Task: estimate the DFT-r2SCAN result for Mg2IrIn in P4/mmm.
Answer: Bader partial charge averaged over Mg sites 1.59 e, Bader partial charge averaged over Ir sites -2.39 e and Bader partial charge averaged over In sites -0.78 e

Task: estimate the DFT-r2SCAN result for MgIn6Ga8 in R-3.
Answer: Bader partial charge averaged over Mg sites 1.53 e, Bader partial charge averaged over In sites 0.11 e and Bader partial charge averaged over Ga sites -0.27 e

Q: What does r2SCAN+rVV10 give for SrZn2Cl6 in C2/c?
A: The Bader partial charge averaged over Sr sites is 1.65 e, the Bader partial charge averaged over Zn sites is 1.18 e and the Bader partial charge averaged over Cl sites is -0.67 e.

Task: estimate the DFT-r2SCAN result for CeAuCd in P-62m.
Answer: Bader partial charge averaged over Ce sites 1.49 e, Bader partial charge averaged over Au sites -1.35 e and Bader partial charge averaged over Cd sites -0.13 e

Task: estimate the DFT-r2SCAN result for Ba3YSb2O9 in P-3m1.
Answer: Bader partial charge averaged over Ba sites 1.59 e, Bader partial charge averaged over Y sites 2.22 e, Bader partial charge averaged over Sb sites 2.71 e and Bader partial charge averaged over O sites -1.38 e

Task: estimate the DFT-r2SCAN result for Zr5Zn3 in P4/mmm.
Answer: Bader partial charge averaged over Zn sites -1.16 e

Task: estimate the DFT-r2SCAN result for Na4InIr3S8 in R-3m.
Answer: Bader partial charge averaged over Na sites 0.86 e, Bader partial charge averaged over In sites 1.36 e, Bader partial charge averaged over Ir sites 0.60 e and Bader partial charge averaged over S sites -0.83 e

Task: estimate the DFT-r2SCAN result for SrZn2Sn2 in I4/mmm.
Answer: Bader partial charge averaged over Sr sites 1.40 e, Bader partial charge averaged over Zn sites -0.26 e and Bader partial charge averaged over Sn sites -0.44 e

Task: estimate the DFT-r2SCAN result for AuInSn in F-43m.
Answer: Bader partial charge averaged over Au sites -1.04 e, Bader partial charge averaged over In sites 0.60 e and Bader partial charge averaged over Sn sites 0.44 e

Task: estimate the DFT-r2SCAN result for Sr2ZnGa in Fm-3m.
Answer: Bader partial charge averaged over Sr sites 1.26 e, Bader partial charge averaged over Zn sites -1.01 e and Bader partial charge averaged over Ga sites -1.51 e

Q: What does DFT-r2SCAN give for Mg2Zn3Ga4 in Fmmm?
A: The Bader partial charge averaged over Mg sites is 1.57 e, the Bader partial charge averaged over Zn sites is -0.45 e and the Bader partial charge averaged over Ga sites is -0.44 e.

Task: estimate the DFT-r2SCAN result for B2 TiRe.
Answer: Bader partial charge averaged over Ti sites 1.34 e and Bader partial charge averaged over Re sites -1.34 e

Q: What does DFT-r2SCAN give for Y2PdGa7 in P4mm?
A: The Bader partial charge averaged over Y sites is 1.69 e, the Bader partial charge averaged over Pd sites is -1.23 e and the Bader partial charge averaged over Ga sites is -0.31 e.

Task: estimate the r2SCAN+rVV10 result for Ca4RhCuZn2 in P-6m2.
Answer: Bader partial charge averaged over Ca sites 1.13 e, Bader partial charge averaged over Rh sites -1.73 e, Bader partial charge averaged over Cu sites -1.11 e and Bader partial charge averaged over Zn sites -0.83 e

Q: What does DFT-r2SCAN give for Cu2Mg3Si4O14 in C2/c?
A: The Bader partial charge averaged over Cu sites is 1.37 e, the Bader partial charge averaged over Mg sites is 1.78 e, the Bader partial charge averaged over Si sites is 3.33 e and the Bader partial charge averaged over O sites is -1.53 e.

Task: estimate the DFT-r2SCAN result for ErWB4 in Pbam.
Answer: Bader partial charge averaged over Er sites 1.70 e, Bader partial charge averaged over W sites 0.79 e and Bader partial charge averaged over B sites -0.62 e

Q: What does DFT-r2SCAN give for CoNiIrGa in F-43m?
A: The Bader partial charge averaged over Co sites is 0.23 e, the Bader partial charge averaged over Ni sites is 0.20 e, the Bader partial charge averaged over Ir sites is -1.03 e and the Bader partial charge averaged over Ga sites is 0.60 e.

Task: estimate the DFT-r2SCAN result for Na2SnGeO5 in P4/nmm.
Answer: Bader partial charge averaged over Na sites 0.88 e, Bader partial charge averaged over Sn sites 2.47 e, Bader partial charge averaged over Ge sites 2.47 e and Bader partial charge averaged over O sites -1.34 e

Task: estimate the DFT-r2SCAN result for BaMgIrGa2 in P4/mmm.
Answer: Bader partial charge averaged over Ba sites 1.02 e, Bader partial charge averaged over Mg sites 1.38 e, Bader partial charge averaged over Ir sites -2.41 e and Bader partial charge averaged over Ga sites 0.01 e

Q: What does DFT-r2SCAN give for Bi6ZrO8(PO4)2 in C2?
A: The Bader partial charge averaged over Bi sites is 1.99 e, the Bader partial charge averaged over Zr sites is 2.71 e, the Bader partial charge averaged over P sites is 3.86 e and the Bader partial charge averaged over O sites is -1.40 e.

Task: estimate the r2SCAN+rVV10 result for La6AsP2S3 in C2/m.
Answer: Bader partial charge averaged over La sites 1.65 e, Bader partial charge averaged over As sites -1.75 e, Bader partial charge averaged over P sites -1.83 e and Bader partial charge averaged over S sites -1.49 e

Q: What does DFT-r2SCAN give for HfNiCuAl in P-6m2?
A: The Bader partial charge averaged over Hf sites is 1.64 e, the Bader partial charge averaged over Ni sites is -1.77 e, the Bader partial charge averaged over Cu sites is -1.38 e and the Bader partial charge averaged over Al sites is 1.52 e.

Task: estimate the r2SCAN+U result for Na2BiCrF8 in Cmmm.
Answer: Bader partial charge averaged over Na sites 0.91 e, Bader partial charge averaged over Bi sites 2.26 e, Bader partial charge averaged over Cr sites 2.06 e and Bader partial charge averaged over F sites -0.77 e

Task: estimate the DFT-r2SCAN result for Pd(PO4)(OH) in P-1.
Answer: Bader partial charge averaged over Pd sites 1.65 e, Bader partial charge averaged over H sites 0.64 e, Bader partial charge averaged over P sites 3.86 e and Bader partial charge averaged over O sites -1.23 e